Calculated properties

[r2SCAN] Ca3 Fe2 Ni4 (space group C2/m, No. 12): Drude plasma frequency = 2.28 eV, root-mean-square Fermi velocity = 2.53 ×10⁵ m/s, ρλ = 28.2 ×10⁻¹⁶ Ω m², minimum plasma frequency = 1.18 eV, maximum plasma energy ħω_p = 2.89 eV, figure of merit ρλ along the optimal transport axis = 19.9 ×10⁻¹⁶ Ω m²
[r2SCAN] As1 Ca3 Pt8 (space group R3m, No. 160): Drude plasma frequency = 2.92 eV, root-mean-square Fermi velocity = 3.78 ×10⁵ m/s, ρλ = 22.8 ×10⁻¹⁶ Ω m², minimum plasma frequency = 2.70 eV, maximum plasma energy ħω_p = 3.02 eV, figure of merit ρλ along the optimal transport axis = 21.2 ×10⁻¹⁶ Ω m²
[r2SCAN] N1 S2 V6 (space group C2/m, No. 12): Drude plasma frequency = 2.95 eV, root-mean-square Fermi velocity = 2.35 ×10⁵ m/s, ρλ = 14.4 ×10⁻¹⁶ Ω m², minimum plasma frequency = 2.59 eV, maximum plasma energy ħω_p = 3.15 eV, figure of merit ρλ along the optimal transport axis = 12.2 ×10⁻¹⁶ Ω m²
[r2SCAN] Rh1 S5 Y6 (space group C2/m, No. 12): Drude plasma frequency = 2.32 eV, root-mean-square Fermi velocity = 2.85 ×10⁵ m/s, ρλ = 27.6 ×10⁻¹⁶ Ω m², minimum plasma frequency = 2.15 eV, maximum plasma energy ħω_p = 2.51 eV, figure of merit ρλ along the optimal transport axis = 24.0 ×10⁻¹⁶ Ω m²
[r2SCAN] Sr3ReO6 (space group P21/c): Drude plasma frequency = 0.27 eV, root-mean-square Fermi velocity = 0.83 ×10⁵ m/s, ρλ = 623 ×10⁻¹⁶ Ω m², minimum plasma frequency = 0.22 eV, maximum plasma energy ħω_p = 0.30 eV, figure of merit ρλ along the optimal transport axis = 535 ×10⁻¹⁶ Ω m²
[r2SCAN] Ga1 Rh1 Ti1 (space group P-62m, No. 189): Drude plasma frequency = 1.68 eV, root-mean-square Fermi velocity = 2.41 ×10⁵ m/s, ρλ = 48.5 ×10⁻¹⁶ Ω m², minimum plasma frequency = 1.65 eV, maximum plasma energy ħω_p = 1.73 eV, figure of merit ρλ along the optimal transport axis = 46.4 ×10⁻¹⁶ Ω m²
[r2SCAN] Zr3SnCN (space group P-3m1): Drude plasma frequency = 3.34 eV, root-mean-square Fermi velocity = 5.77 ×10⁵ m/s, ρλ = 26.8 ×10⁻¹⁶ Ω m², minimum plasma frequency = 1.95 eV, maximum plasma energy ħω_p = 3.86 eV, figure of merit ρλ along the optimal transport axis = 20.3 ×10⁻¹⁶ Ω m²
[r2SCAN+rVV10] Y5SnTe5 (space group C2/m): Drude plasma frequency = 2.53 eV, root-mean-square Fermi velocity = 6.01 ×10⁵ m/s, ρλ = 46.9 ×10⁻¹⁶ Ω m², minimum plasma frequency = 2.23 eV, maximum plasma energy ħω_p = 2.93 eV, figure of merit ρλ along the optimal transport axis = 36.0 ×10⁻¹⁶ Ω m²
[r2SCAN] Ca2 Ga1 Ge2 Rh5 (space group P4/mbm, No. 127): Drude plasma frequency = 2.77 eV, root-mean-square Fermi velocity = 3.70 ×10⁵ m/s, ρλ = 27.5 ×10⁻¹⁶ Ω m², minimum plasma frequency = 2.11 eV, maximum plasma energy ħω_p = 3.75 eV, figure of merit ρλ along the optimal transport axis = 14.1 ×10⁻¹⁶ Ω m²
[r2SCAN] Ga3 La2 Mg1 Rh4 (space group P-4m2, No. 115): Drude plasma frequency = 3.36 eV, root-mean-square Fermi velocity = 4.39 ×10⁵ m/s, ρλ = 20.0 ×10⁻¹⁶ Ω m², minimum plasma frequency = 3.00 eV, maximum plasma energy ħω_p = 3.53 eV, figure of merit ρλ along the optimal transport axis = 17.9 ×10⁻¹⁶ Ω m²
[r2SCAN] SrCuAgAs2 (space group P4/nmm): Drude plasma frequency = 4.55 eV, root-mean-square Fermi velocity = 7.90 ×10⁵ m/s, ρλ = 19.8 ×10⁻¹⁶ Ω m², minimum plasma frequency = 1.42 eV, maximum plasma energy ħω_p = 5.48 eV, figure of merit ρλ along the optimal transport axis = 13.8 ×10⁻¹⁶ Ω m²
[r2SCAN] Mg6Pt5Ag (space group P2/m): Drude plasma frequency = 5.95 eV, root-mean-square Fermi velocity = 9.89 ×10⁵ m/s, ρλ = 14.8 ×10⁻¹⁶ Ω m², minimum plasma frequency = 5.22 eV, maximum plasma energy ħω_p = 6.77 eV, figure of merit ρλ along the optimal transport axis = 11.8 ×10⁻¹⁶ Ω m²
[r2SCAN] MgCu4In (space group F-43m): Drude plasma frequency = 6.92 eV, root-mean-square Fermi velocity = 7.74 ×10⁵ m/s, ρλ = 8.56 ×10⁻¹⁶ Ω m²
[r2SCAN] Eu1 Ga4 Na1 (space group P-6m2, No. 187): Drude plasma frequency = 2.82 eV, root-mean-square Fermi velocity = 3.48 ×10⁵ m/s, ρλ = 24.2 ×10⁻¹⁶ Ω m², minimum plasma frequency = 2.68 eV, maximum plasma energy ħω_p = 3.06 eV, figure of merit ρλ along the optimal transport axis = 20.5 ×10⁻¹⁶ Ω m²
[r2SCAN] Mo1 Ti1 V2 (space group P4/mmm, No. 123): Drude plasma frequency = 4.95 eV, root-mean-square Fermi velocity = 3.62 ×10⁵ m/s, ρλ = 7.66 ×10⁻¹⁶ Ω m², minimum plasma frequency = 3.88 eV, maximum plasma energy ħω_p = 5.40 eV, figure of merit ρλ along the optimal transport axis = 6.43 ×10⁻¹⁶ Ω m²
[r2SCAN+rVV10] Cs1 In1 Pu1 Se3 (space group P21/m, No. 11): Drude plasma frequency = 1.11 eV, root-mean-square Fermi velocity = 1.95 ×10⁵ m/s, ρλ = 125 ×10⁻¹⁶ Ω m², minimum plasma frequency = 0.13 eV, maximum plasma energy ħω_p = 1.88 eV, figure of merit ρλ along the optimal transport axis = 45.8 ×10⁻¹⁶ Ω m²
[r2SCAN] Au3 Ba1 La1 (space group Cmcm, No. 63): Drude plasma frequency = 3.35 eV, root-mean-square Fermi velocity = 4.89 ×10⁵ m/s, ρλ = 22.7 ×10⁻¹⁶ Ω m², minimum plasma frequency = 2.39 eV, maximum plasma energy ħω_p = 4.05 eV, figure of merit ρλ along the optimal transport axis = 16.3 ×10⁻¹⁶ Ω m²
[r2SCAN] WFeB (space group Pnma): Drude plasma frequency = 3.42 eV, root-mean-square Fermi velocity = 2.83 ×10⁵ m/s, ρλ = 12.9 ×10⁻¹⁶ Ω m², minimum plasma frequency = 3.23 eV, maximum plasma energy ħω_p = 3.71 eV, figure of merit ρλ along the optimal transport axis = 11.0 ×10⁻¹⁶ Ω m²
[r2SCAN] Eu1 Ge4 Ni2 Y1 (space group Amm2, No. 38): Drude plasma frequency = 3.41 eV, root-mean-square Fermi velocity = 3.92 ×10⁵ m/s, ρλ = 18.2 ×10⁻¹⁶ Ω m², minimum plasma frequency = 2.78 eV, maximum plasma energy ħω_p = 3.83 eV, figure of merit ρλ along the optimal transport axis = 14.5 ×10⁻¹⁶ Ω m²
[r2SCAN] C4 Mo1 N1 Ti4 (space group R-3m, No. 166): Drude plasma frequency = 4.16 eV, root-mean-square Fermi velocity = 4.36 ×10⁵ m/s, ρλ = 13.3 ×10⁻¹⁶ Ω m², minimum plasma frequency = 3.71 eV, maximum plasma energy ħω_p = 4.37 eV, figure of merit ρλ along the optimal transport axis = 12.2 ×10⁻¹⁶ Ω m²
[r2SCAN] Ir3 Sc5 (space group C2/m, No. 12): Drude plasma frequency = 1.82 eV, root-mean-square Fermi velocity = 1.93 ×10⁵ m/s, ρλ = 31.8 ×10⁻¹⁶ Ω m², minimum plasma frequency = 1.52 eV, maximum plasma energy ħω_p = 2.25 eV, figure of merit ρλ along the optimal transport axis = 23.1 ×10⁻¹⁶ Ω m²
[r2SCAN] Ta3Ru4Sn (space group Pmmm): Drude plasma frequency = 4.31 eV, root-mean-square Fermi velocity = 3.84 ×10⁵ m/s, ρλ = 10.8 ×10⁻¹⁶ Ω m², minimum plasma frequency = 2.26 eV, maximum plasma energy ħω_p = 5.96 eV, figure of merit ρλ along the optimal transport axis = 5.65 ×10⁻¹⁶ Ω m²
[r2SCAN] Rh1 Si1 Zr2 (space group Pmc21, No. 26): Drude plasma frequency = 2.76 eV, root-mean-square Fermi velocity = 2.59 ×10⁵ m/s, ρλ = 19.0 ×10⁻¹⁶ Ω m², minimum plasma frequency = 1.95 eV, maximum plasma energy ħω_p = 3.38 eV, figure of merit ρλ along the optimal transport axis = 14.4 ×10⁻¹⁶ Ω m²
[r2SCAN] Sc5In2 (space group R-3m): Drude plasma frequency = 1.94 eV, root-mean-square Fermi velocity = 2.11 ×10⁵ m/s, ρλ = 29.7 ×10⁻¹⁶ Ω m², minimum plasma frequency = 1.54 eV, maximum plasma energy ħω_p = 2.12 eV, figure of merit ρλ along the optimal transport axis = 25.3 ×10⁻¹⁶ Ω m²